PdSi (#198); MACE-MPA-0 (machine-learned potential); modulus of rigidity (Hill average): 23.32 GPa; modulus of elasticity (Hill average): 65.55 GPa; single-crystal elastic constant C11: 139.5 GPa; single-crystal elastic constant C12: 104.0 GPa; single-crystal elastic constant C44: 28.01 GPa
PbWO5 (Pm); MACE-MPA-0 (machine-learned potential); modulus of rigidity (Hill average): 47.68 GPa; modulus of elasticity (Hill average): 120.2 GPa; Poisson's ratio from the Hill-averaged bulk and shear moduli: 0.261; longitudinal wave speed cL in a polycrystal: 4.368 km s⁻¹; shear sound speed (polycrystalline): 2.485 km s⁻¹; θD^el: 337.5 K